Computed values

α-cristobalite SiO2(101) with a single-silanol density of 4.9 nm⁻², band of the umbrella of CH3 bonded to Si (2 modes per cell) at the reacting site after the step O-H* + SiMe3(OMe) → O-SiMe2(OMe)* + CH4, computational cell 1.6 nm² in area
functional: rev-vdW-DF2
remark: such values missed their lab check in r2SCAN+rVV10; the product may have lower forms
intensity-weighted harmonic frequency ΣI_iω_i/ΣI_i: 1251 1/cm